Calculated properties

AuZnSb [F-43m]; r2SCAN meta-GGA; minimum Au–Sb interatomic distance: 2.76 Å; minimum Au–Zn interatomic distance: 2.76 Å